W2IrCo (I4/mmm) by RPA@r2SCAN → enthalpy of formation -0.07 eV per atom
Ba2SrIn2As4 (C2/m) by SOGGA → enthalpy of formation -0.82 eV per atom
Hf2S3Te (Pm) by r2SCAN+D3(BJ) → enthalpy of formation -1.65 eV per atom
LaHfNi2Ge2 (P-3m1) by DFT (r2SCAN) → enthalpy of formation -0.80 eV per atom
MgIn2Se4 (I-4) by hybrid DFT (HSE06) → enthalpy of formation -0.89 eV per atom
SrAl2Si2O8 (P-3) by r2SCAN+rVV10 → enthalpy of formation -3.29 eV per atom
SrAg2Te2 (P-3m1) by mBEEF → enthalpy of formation -0.87 eV per atom
In2AlGaSe4 (C2) by DFT (LDA) → enthalpy of formation -0.49 eV per atom